{"compound": "NiCu₃Al₈", "space_group": "Pm-3m, No. 221", "method": "DFT (r2SCAN)", "G [GPa]": 59, "E [GPa]": 150}